Calculations on a lone Nb adatom on the CH3-terminated Si(111) surface, one CH3 per top-layer Si atom (unreacted adsorbed state) with DFT (PBEsol) (remark: the same calculation in r2SCAN+rVV10 missed its lab check; an atom lies within the surface; the program warned about an electronic state) yield an adsorption energy relative to the isolated gas-phase atom (positive = exothermic) of 4.24 eV.